Computed values

We ran r²SCAN + one-dimensional multiphonon theory with HSE06 coupling on a N vacancy in B1 N1 (F-43m) (net spin 0 μB at charge +1 and 1 μB at charge 0) (remark: the carrier changes its orbital on the way; from an extrapolated curve; other routes probably dominate; such values missed their lab check badly, and real capture can be far faster) and found that its direct MPE electron capture cross section at 300 K (initial charge +1) is 3.7e-16 cm².
We ran HISS on a regular Al atom (as a self-trapping site) near the interface of amorphous Al2O3 on amorphous InGaZn4O7 (3.7 Å into the amorphous Al2O3 from interface 2, at a site bonded to 4 O) (remark: one site in one model; shallow levels aren't counted) and found that its most stable charge state over the full E_F range of the a-InGaZn₄O₇ bandgap is 0.00 e.
We ran r²SCAN + harmonic transition-state theory on Fᵢ diffusion in V (Im-3m) (remark: not checked against measurements; run without spin, though r2SCAN would give the crystal moments) and found that its base-10 logarithm of the diffusivity D (m²/s) at 100 °C is -16.3, its base-10 logarithm of the diffusivity D (m²/s) at 400 °C is -12.2, its base-10 logarithm of the diffusivity D (m²/s) at 800 °C is -10.3, its diffusion activation energy Q (from the slope of the Arrhenius plot at 400 °C) is 0.68 eV and its log10 D_0 (D_0 in m²/s, T = 400 °C) is -7.1.
We ran rev-vdW-DF2 on atomic Si adsorbed on Ni-terminated δ-Ni2Si(100) (axes b < a < c) precovered with 2.9 PF3 per nm² (1.05 nm² cell) and found that its adsorbate net charge from Bader charge analysis is 0.27 e, its adsorbate-induced work function change is 0.00 eV and its maximum harmonic vibrational wavenumber of the adsorbate is 249 cm^-1.
We ran r2SCAN on a complex of a Sc dopant on a Hf site and a Mg dopant on a Hf site in ordered Hf₀.₅Zr₀.₅O₂ (Pc) (an ordered alloy, in its lowest form at each charge) (remark: the pair may not be bound; not checked against measurements) and found that its lowest of the three principal elastic dipole components, charge -3, Fermi level pinned to the VBM (positive = lattice dilation) is -0.3 eV, its middle principal elastic dipole moment at charge -3, Fermi level at VBM (sign convention: positive expands the crystal) is 8.9 eV and its highest elastic dipole principal value for the defect with charge -3, Fermi level at the top of the valence band (expansion positive) is 10.0 eV.
We ran optB88-vdW//rev-vdW-DF2 on the bond scission of adsorbed C₂H₆ that gives C₂H₅* and H* on tungsten (110) (remark: the same calculation in rev-vdW-DF2 missed its lab check) and found that its forward barrier E_a,fwd, referenced to the adsorbed reactant is 0.71 eV and its saddle-point energy with respect to the gaseous reactant is 0.42 eV.
We ran r²SCAN ΔSCF on r²SCAN+rVV10 geometries on a surface Ir atom (bonded to H and 9 Ir; 1.2 Å below the adsorbate-free surface's top heavy atom) beside intact adsorbed SiH3(NEt2) on Ir(111), with a quarter layer of O in fcc hollows (2×2) (coverage 0.98 per nm²) (remark: its lab check passed, but had no case like this; at best metastable, as a reacted form is lower) and found that its Ir 4f7/2 core-level binding energy (CLBE, Fermi-level reference, aligned to one measured peak) is 60.32 eV, its ΔBE(Ir 4f7/2) vs. the substrate peak is -0.49 eV, its Ir 4f7/2 initial-state shift vs. the substrate line is -0.56 eV and its ΔBE_final(Ir 4f7/2) vs. substrate peak is 0.07 eV.
When a C atom (in C3H9Si; bonded to 3 H and Si; one of 3 alike) of the adsorbed product of the step SiHMe3 → SiMe3* + H* on bare Cu(111) (coverage 1.14 per nm²) is calculated with PBEsol ΔSCF on r²SCAN+rVV10 geometries (remark: its lab check passed, but had no case like this; the product may have lower forms), the C 1s core-level binding energy (CLBE, Fermi-level reference, aligned to one measured peak) is 283.57 eV.
When the reaction Cr(CO)6 → Cr(CO)5* + CO (neutral ligand's displacement) on α-cristobalite SiO2(101) with 4.9 single silanols per nm² (1.63 nm² cell) is calculated with transition-state theory on HSE06-D3(BJ)//r²SCAN+rVV10 (remark: not checked against measurements), the log10(k/s⁻¹) from the adsorbed state at 300 °C is -0.3 and the log10(k/s⁻¹) from the adsorbed state at 400 °C is 1.8.
When a N vacancy at the 180° domain wall on (11-20) in wurtzite GaN (the armchair inversion boundary, charge +1, one defect per 114 Å² of wall, wall moving held flat) is calculated with PBEsol on r²SCAN+rVV10 geometries (remark: not checked against measurements), the domain-wall motion barrier without the defect, for the same wall area is 2.176 eV.
We ran r2SCAN on a Ga atom (bonded to 4 O; 2.23 Å from the defect) at interstitial H (charge -1; as H on metal; nearest metals Ga at 1.5 Å, Ga at 2.2 Å, Ga at 2.6 Å, Ga at 3.2 Å and Ga at 3.3 Å) in amorphous ternary oxide containing indium and gallium in a mole ratio of 1 to 5 (remark: not checked against measurements; a learned potential made the glass; usually not the lowest form at this charge; without the cell's charged background, about 0.2 eV higher per unit of positive charge; with the core hole its sign may differ) and found that its initial-state Ga 1s core-level binding energy shift relative to the Ga average in the defect-free film is 0.02 eV and its Ga 1s binding energy shift without final-state effects, relative to the same atom in the absence of the defect is 0.17 eV.
When the etch step *PH + HCl(g) → Cl (on 2 In) + *PH-H (HCl splitting its H-Cl bond) on (2×2)-reconstructed InP(100) surface with singly H-capped P dimers (1.39 nm² cell) is calculated with transition-state theory on HSE06-D3(BJ)//r²SCAN+rVV10 (remark: not checked against measurements), the log10 of the rate per vacant site in s⁻¹ for barrier crossing from the gas phase, 1 Torr and 25 °C is -1.4, the log10 of the rate per vacant site in s⁻¹ for barrier crossing from the gas phase, 1 Torr and 250 °C is 0.5, the log10 of the rate per vacant site in s⁻¹ for barrier crossing from the gas phase, 1 Torr and 600 °C is 1.6, the log10(k/s⁻¹) from the adsorbed state at 25 °C is 0.9, the log10(k/s⁻¹) from the adsorbed state at 250 °C is 5.8 and the log10(k/s⁻¹) from the adsorbed state at 600 °C is 8.4.
When an AgBiP₂Se₆ monolayer isostructural with monolayer CuInP₂S₆ (uniform polarization reversal at fixed lattice, starting with the dipole pointing up, s is the path length over all atoms) is calculated with r²SCAN+rVV10 (remark: not checked against measurements), the electric potential of the vacuum above relative to the vacuum below at s = 0.06 Å is 0.07 V, the electric potential of the vacuum above relative to the vacuum below at s = 0.16 Å is 0.05 V, the electric potential of the vacuum above relative to the vacuum below at s = 0.25 Å is 0.03 V, the electric potential of the vacuum above relative to the vacuum below at s = 0.33 Å is 0.01 V and the electric potential of the vacuum above relative to the vacuum below at s = 0.41 Å is 0.00 V.
We ran r2SCAN on a Ga atom (with a share of the trapped electrons; neighbours O at 1.83, 1.88 and 1.90 Å; nearest metal In at 2.95 Å; 2.68 Å from the defect) at an O vacancy holding one H (charge -1; as H on metal; the missing O was bonded to 4 In; nearest metals In at 2.1 Å, In at 2.2 Å, In at 2.3 Å, In at 2.4 Å and Ga at 2.7 Å) in amorphous ternary oxide containing indium and gallium in a mole ratio of 2 to 1 (remark: a learned potential made the glass; it may ionize in a larger cell; metals trap two of the electrons, and in HSE06 such forms are almost never as stable as charge +1) and found that its number of s electrons gained within the atom's sphere on introducing the defect is 0.08.
When a vacancy of Ti in tetragonal SrTiO3 (I4/mcm) (net spin 1 μB at charge -3 and 0 μB at charge -4) is calculated with r2SCAN (remark: one charge is never the lowest (negative U); one charge would lose its carrier to a band; depends on the cell's size; the host itself traps this carrier about as well; may include a distortion of the host itself; this method missed its lab check), the (-3/-4) defect level above the top of the valence band is -0.04 eV and the (-3/-4) defect level below the bottom of the conduction band is 2.34 eV.
When a Ga atom (bonded to 4 O; 3.91 Å from the defect) at interstitial H (charge +1; as a hydroxyl; nearest metals Ga at 2.4 Å, Zn at 2.6 Å, Zn at 2.6 Å, Ga at 2.8 Å and Zn at 3.1 Å) in amorphous In-Ga-Zn oxide (In:Ga:Zn = 1:3:6) is calculated with HSE06 on r²SCAN geometries (remark: such values missed their lab check; a learned potential made the glass), the ⁷¹Ga quadrupole coupling constant (C_Q) is -13.8 MHz.
When a Ga atom (bonded to 4 O at 1.82 to 1.88 Å) in amorphous ternary oxide containing indium and gallium in a mole ratio of 1 to 1 (defect-free, quenched sample 5) is calculated with r²SCAN with semicore states (remark: such values missed their lab check; a learned potential made the glass), the ⁷¹Ga quadrupole coupling constant (C_Q) is 36.7 MHz.
We ran LAK on r²SCAN geometries on 4H-SiC (P63mc) with Be on 6.25% of the Si sites (3.0×10²¹ cm⁻³) (periodic array of neutral dopants, site beside 4 C (hexagonal), at the undoped r2SCAN lattice, site symmetry 3m, no spin-orbit coupling) (remark: not checked against measurements; another form is close in energy, and other methods may prefer it; its carriers are neither clearly free nor bound) and found that its doping-induced shift ΔE of the lowest sublevel of the split CB edge for minority-spin electrons is 0.151 eV, its spectral wt. (lowest CB-edge sublevel, minority spin) is 67 %, its dopant-induced shift ΔE of the second-lowest sublevel of the minority-spin conduction-band edge is 0.475 eV, its spectral weight of the 2nd-lowest sublevel of the split CB edge for minority spin is 23 %, its minority-spin doping-induced shift of the third-lowest split conduction band edge level is 0.624 eV and its w_3 of the split conduction band minimum (minority spin) is 8 %.
We ran ωB97M-V/SMD//B3LYP-D4 on the aqueous oxidation of the Si-Si bond of SiH2-SiH2 in the ring SiH2(SiH2)4 (a cluster model of amorphous silicon) by peracetic acid (3 further explicit waters, etchant at 1 mol/L, multistep oxidation) (remark: this method missed its lab check; the change with temperature is unreliable) and found that its Gibbs free energy of activation ΔG‡ at 80 °C for the greatest climb from the reactants or any previously reached minimum is 115.3 kJ mol⁻¹ and its log10 of the pseudo-first-order Eyring rate constant per bond in s⁻¹ at 80 °C and 1 mol/L etchant is -4.2.
When the reaction H(g) + CH3* → CH4(g) (abstraction by a radical) at a surface C atom on otherwise H-covered diamond(001)-2×1 (a neighbouring C bears H, 1.01 nm² cell) is calculated with RPBE//r²SCAN+rVV10 (remark: r2SCAN+rVV10 missed its lab check on barriers), the activation energy from the adsorbed state is 1.10 eV, the TS energy vs. separated reactants is 1.15 eV, the energy barrier of the reverse surface reaction, from adsorbed products is 2.43 eV and the maximum uphill energy along the full pathway through desorption, from any state to any later one is 1.15 eV.
We ran HSE06 on polar orthorhombic (Pca21) HfO2 with Al on 6.25% of the cation sites and W on 3.12% of the cation sites (stress-free, one quasi-random Hf29Al2WO64 cell) and found that its mean strain-clamped static permittivity, electronic plus ionic is 23.7, its long-axis (a) static dielectric constant, strain-clamped is 18.7, its κ along b (static, fixed strain) is 26.1 and its static dielectric constant along the polar c axis at fixed strain is 26.4.
When Pb adatom on a free-standing 1H-MoTe₂ monolayer with a V_Te2 column vacancy (top and bottom Te of the same column missing) is calculated with rev-vdW-DF2 on r²SCAN+rVV10 geometries (remark: not checked against measurements; leaving the opening costs more), the activation energy for penetration of the sheet from the site where it lands is 1.23 eV.
When the reactant complex of the gas-phase abstraction Ni(tmeda)Cl2 + Cl → Ni(CH3N(CH2)CH2CH2N(CH3)CH3)Cl2 + HCl (doublet; tmeda: tetramethylethylenediamine) is calculated with ωB97M-V//ωB97X-D3(BJ) (remark: not checked against measurements; spin-contaminated), the H(298 K) − ΣH(free reactants, 298 K) is -76.7 kJ mol⁻¹.
We ran rev-vdW-DF2 on CH3CH2OH adsorbed on Ru(0001) precovered with 1.3 hfac per nm² (1.59 nm² cell, hfac: hexafluoroacetylacetonate) (remark: this method missed its lab check on clean surfaces; the clean surface's cell may differ in width) and found that its ΔΔE_ads vs. clean surface (positive = weaker binding) is -0.51 eV.